Computed values

Crystal & Space group & Functional & Remark & Result \\
\hline
FePSe & P2_1/c, No. 14 & r²SCAN & - & me* at 6° from [101] 2.4 m_0; me* along b 2.9 m_0; me* at 6° from [10−1] 3.6 m_0 \\
K3AgF7 (potassium silver fluoride) & Cm, No. 8 & r²SCAN & - & shortest Ag–F distance 1.92 Å; shortest K–F distance 2.58 Å \\
BrCrO & Pmmn, No. 59 & r2SCAN+U+rVV10 & - & opposite-spin valence band edge below the VBM 0.96 eV; opposite-spin conduction band edge above the CBM 1.17 eV \\
Co-Ir-Ga compound CoIr2Ga4 & R-3m, No. 166 & r²SCAN & - & optical reflectivity R at 450 nm 49 %; optical reflectivity R at 550 nm 52 %; optical reflectivity R at 633 nm 56 %; optical reflectivity R at 650 nm 58 % \\
Y-Ir-Ga compound Y2IrGa2 & C2/m, No. 12 & r²SCAN & - & abs. cross section per particle volume (small sphere in water, 400–700 nm) 17 μm²/μm³; abs. cross section per particle volume (small sphere in water, 700–1350 nm) 5.9 μm²/μm³ \\
Sr2ScWO6 & P-1 & r2SCAN+U & - & me* (DOS) 1.9 m_0; conduction band effective density of states Nc at room temperature 6.5e+19 cm⁻³; energy difference from the first conduction band to the next with the same spin 0.08 eV; valence-band hole effective mass 5.5 m_0; effective hole mass for density of states calculations 11 m_0; VB effective density of states at room temperature 9.4e+20 cm⁻³ \\
C28H18N4O4S4 & P-1 & r2SCAN+rVV10 shifted to the HSE06 gap & - & long-wavelength refractive index 1.87; ε∞ 3.50; index of refraction at 589 nm 2.04; birefringence Δn at long wavelengths 0.249; birefringence value (Δn) at λ = 589 nm 0.290; energy at which direct absorption first reaches 1 per micrometre 2.07 eV \\
Sr-Ag-Al compound SrAg2Al5 & Immm, No. 71 & r²SCAN & - & formation energy -0.21 eV atom⁻¹ \\
BS4SrY & P2_1/m, No. 11 & r2SCAN with spin–orbit coupling & - & spin-splitting energy ΔE (VB) 0.00 meV; α (VB spin splitting) 0.00 eV Å; CB spin splitting 0.00 meV; CB spin-splitting coefficient α 0.00 eV Å \\
CaO8P2U & Pnma, No. 62 & r2SCAN+U & - & formation energy -3.15 eV atom⁻¹ \\
Mg-Ni-Cu compound Mg2NiCu & Fm-3m, No. 225 & r²SCAN & - & mean net atomic charge of Mg from Bader analysis 1.56 e; mean net atomic charge of Ni from Bader analysis -1.66 e; mean net atomic charge of Cu from Bader analysis -1.45 e \\
β-BiF3 & - & HSE06 & - & theoretical energy band gap 6.77 eV \\
HPSe3Tl & C2/m, No. 12 & r2SCAN+rVV10 shifted to the HSE06 gap & - & theoretical absorption onset relative to the band gap 0.52 eV; energy at which direct absorption first reaches 10 per micrometre 2.98 eV; α_dir(589 nm) 0.14 per μm; η_max of an ideal 0.5 μm thick solar cell (direct transitions only) 13.6 % \\
Y-Pt-Ag-Sn compound Y2Pt3AgSn4 & P-4m2, No. 115 & r²SCAN & metallic, and in good metals electrons carry most of the heat & Pugh's ratio B/G 5.76; longitudinal wave velocity 3.68 km s⁻¹; transverse elastic wave velocity vt 1.38 km s⁻¹; average acoustic velocity 1.57 km s⁻¹; Debye temperature 167 K; minimum lattice contribution to the thermal conductivity 0.46 W/m·K \\
marcasite-type RuTe2 & - & r²SCAN & - & elastic stiffness constant C44 53.5 GPa; elastic stiffness constant C55 85.9 GPa; elastic stiffness constant C66 101 GPa \\
PtInTe4 (platinum indium telluride) & C2/m, No. 12 & r2SCAN+rVV10 & - & mean net atomic charge of Pt from Bader analysis -0.39 e; mean net atomic charge of In from Bader analysis 0.76 e; mean net atomic charge of Te from Bader analysis -0.09 e \\